First-principles data

DFT (r2SCAN) gives Pca2₁ ZrO₂ with 6.25% K on cation sites, compensated by vacancies on 4.69% of O sites (fully relaxed, single Zr₃₀K₂O₆₁ SQS) (remark: a more distorted form of the stress-free polar phase is lower) a ⟨ε^S⟩, static relative permittivity of 25.2, an ε11^S (static, a = long axis) of 22.3, a static dielectric constant along b at fixed strain of 25.9 and an ε33^S (static, polar axis c) of 27.3.
optB88-vdW//rev-vdW-DF2 gives CCCO* → C2* + CO* on Rh(211) (remark: not checked against measurements) an energy of reaction with all species adsorbed separately of -0.75 eV.
LAK + Boltzmann transport with a constant mean free path predicts that hexagonal LaRh₃Ga₂ (No. 191) (r2SCAN-relaxed structure) (remark: the same calculation in r2SCAN missed its lab check; may not be converged; so anisotropic that a polycrystal's value can lie far from the mean) has an effective carrier density derived from the magnitude of the averaged Hall coefficient at 295 K of 2.05 ×10²² cm⁻³ and a μH/λ at 295 K (mean free path λ in nm) of 2.74 cm²/Vs.
DFT (LDA) predicts that 1L-In₂S₃ (α-In₂Se₃ type) (-4% equibiaxial strain, relaxation seeded with a polar structure, top/bottom metal coordination 6/4) (remark: not checked against measurements; another form is lower than the polar one) has a lattice const. of 3.672 angstrom, a vertical distance between the topmost and bottommost atoms of 6.53 angstrom, a height of the middle anion above the metals' mean of 0.363 Å, an OOP 2D polarization (positive when pointing up) of -13.80 pC/m, an electrostatic potential step ΔV (upper minus lower vacuum) of -1.558 V and a mean in-plane 2D stress (positive if tensile) of -5.38 N/m.
r2SCAN+rVV10 predicts that 1,2,4-triazole adsorbed on dried amorphous SiO2, with strained, exposed Si and 1.4 free OH per nm² (intact molecule, surface coverage 0.69 nm^-2) (remark: one small patch, and a learned potential made the glass; the surface is metastable, as it has a lower form) has a d_min(N_ads-Si_surf) of 1.88 angstrom, a largest C-N bond length change upon adsorption of -0.019 angstrom, a largest change in d(N–N) from the free to the adsorbed molecule of 0.007 angstrom and a largest C-H bond length change upon adsorption of -0.001 angstrom.
LDA on r2SCAN+rVV10 geometries gives a free-standing (112) film of 16 cation layers cut from tetragonal (P42/nmc) HfO2 (indexed on a 3.6 × 3.6 × 5.2 Å cell, bare, held to its symmetry) (remark: not checked against measurements; keeps its phase only while its symmetry is held) a surface energy per unit area (mean of both faces) of 1.9 J/m^2, an energy difference E − Em (m: bulk monoclinic P21/c phase) of 386.7 meV per cation and an unsigned vacuum potential jump ΔV_vac between opposite faces of 0.00 eV.
rev-vdW-DF2 with HSE06 band edges predicts that the point defect Ruᵢ in sphalerite zinc telluride (atoms exchanged with reservoirs of the pure elements) (remark: a lower state may be missing; not checked against measurements) has an E_form (EF at midgap) of 3.29 eV and a most stable charge state with the Fermi level at midgap of 0.00 e.
rev-vdW-DF2 predicts that an ordered monolayer of the thiol C4H10S (R-SH → RS* + H*, R = butyl, H* on a surface anion) on bare rutile TiO2(110) (areal density 2.61 nm⁻², 1-molecule supercell) (remark: this kind of calculation missed its lab check; sensitive to the slab's thickness; such changes were mostly too negative) has a ΔWF upon coating (vacuum-level offset, band bending not included) of -0.72 eV.
hybrid DFT (HSE06) gives a Si dangling bond (backed by two O and one Si) with As in place of the Si near the interface of SiO2 on Si(110) (1.4 Å into the a-SiO₂ from interface 1) (remark: one site in one model) a net spin polarization N↑ − N↓ in charge state 0 of 0.00 μ_B, a nearest-neighbor distance of the As atom, to O, charge state 0 of 1.766 angstrom and an IAO partial charge on As (charge state 0) of 0.94 e.
HSE06 on r2SCAN geometries predicts that an O atom (bonded to 2 In and 1 Ga; to 1 In, 1 Ga and 1 Zn without the defect; 3.49 Å from the defect) at interstitial H (charge +1; as a hydroxyl; nearest metals Ga at 2.5 Å, Ga at 2.7 Å, In at 2.8 Å, Ga at 3.3 Å and Ga at 3.9 Å) in amorphous InGaZnO₄ with a low mass density of 4.75 g cm⁻³ (remark: such values missed their lab check; a learned potential made the glass; includes a lasting rearrangement of the glass) has a ¹⁷O quadrupolar coupling constant C_Q of -5.17 MHz.
DFT (r2SCAN) predicts that (111) cleavage with Mn replacing Cu atoms at the fracture plane in cubic copper (Cu) (No. 225) (Mn areal density 4.52 nm⁻², i.e. 1 per 4 in-plane primitive cells, uncharged cell, interlayer spacing 2.06 Å at the cut) (remark: not checked against measurements) has a rigid ΔW_sep per Mn atom (doped minus pure crystal) of -0.13 eV, an ideal cleavage strength (rigid separation) of 21.6 GPa and a change in peak cohesive stress (σ_max − σ_max,pure)/σ_max,pure of -3.1 %.
r2SCAN+rVV10 predicts that single Li adatom on free-standing pristine graphene (remark: this method missed its lab check) has an E_bind at the most favourable binding site, free-atom reference, positive when bound of 1.38 eV, a transition-state energy for penetration relative to the free atom of 6.19 eV, an energy relative to bulk Li at its deepest site of 0.24 eV and an ETS for penetration vs. bulk Li of 7.81 eV.